binary-encounter-Bethe (BEB) theory on Hartree-Fock orbitals with an ωB97M-V threshold run on gaseous WCl3(OH), name: trichloro(hydroxo)tungsten (remark: not checked against measurements; Hartree-Fock's electronic state may differ from DFT's) finished: electron-impact ionization rate coefficient (Maxwellian electrons, kT = 2 eV) = 3e-16 m³/s, electron-impact ionization rate coefficient (Maxwellian electrons, kT = 3 eV) = 2.5e-15 m³/s, electron-impact ionization rate coefficient (Maxwellian electrons, kT = 5 eV) = 1.7e-14 m³/s, electron-impact ionization rate coefficient (Maxwellian electrons, kT = 10 eV) = 9.6e-14 m³/s
rev-vdW-DF2//r²SCAN+rVV10 run on H-covered 4H-SiC(0001) with bilayer steps, apart from the reacting sites, reaction H2O(g) → OH* + H* (dissociative adsorption; OH goes to the Si atom and H to the C atom) at an atom of a step's edge and a top atom bonded to it (bare C and bare Si), lateral cell area of 2.62 nm² (remark: r2SCAN+rVV10 missed its lab check on barriers) finished: activation barrier (from the adsorbed state) = 0.26 eV, transition-state energy (relative to the separated reactants) = -0.87 eV, reverse barrier = 2.89 eV
r²SCAN+rVV10 run on InAs (indium arsenide), Ta_i defect finished: Bader charge of the Ta atom (defect charge +4) = 1.35 e, Bader charge of the Ta atom (defect charge +3) = 1.25 e
r²SCAN run on amorphous InGaZnO4, In atom (neighbours O at 1.99, 2.12 and 2.20 Å; H at 1.81 Å; nearest metal Ga at 3.17 Å; 1.81 Å from the defect) at an O vacancy holding one H (charge +1; as H on metal; the missing O was bonded to 3 In and 1 Zn; nearest metals In at 2.1 Å, In at 2.3 Å, In at 2.4 Å, Zn at 2.4 Å and Zn at 3.0 Å) (remark: such values missed their lab check, which had only other elements; a learned potential made the glass) finished: quadrupole coupling C_Q of ¹¹⁵In = -364 MHz, field-gradient asymmetry η = 0.42